Calculated properties

At the r2SCAN level, Sr8LaMn [P-3m1] shows a magnetic moment of 0.07 μB/atom.
At the r2SCAN level, LuRhSe3 [Pnma] shows a magnetic moment of 0.00 μB/atom.
According to r2SCAN+U, Ra5Mn2O9 [Imm2] has a magnetic moment of 0.00 μB/atom.
At the r2SCAN level, Li4OsIr [P63/mmc] shows a magnetic moment of 0.00 μB/atom.